- α-quartz SiO2 (P3_221), Ag substituting for Si, net spin 2 μB at charge +1 and 1 μB at charge 0: r2SCAN (remark: the same atoms are lower as another defect; one charge would lose its carrier to a band; from an extrapolated curve; such barriers missed their lab check, and real ones can be far lower) Marcus capture barrier (hole capture at charge 0) 0.15 eV